DFT-HSE06 run on W8AlC3 (P422) finished: average volume per atom = 12.6 Å³ per atom
r2SCAN+D3(BJ) run on Hf3GeO8 (I-42m) finished: average volume per atom = 10.7 Å³ per atom
DFT-PBEsol run on SrP3 (C2/m) finished: average volume per atom = 21.6 Å³ per atom
PET-OMat-S (machine-learned potential) run on NiCuBi2 (P-3m1) finished: average volume per atom = 20.7 Å³ per atom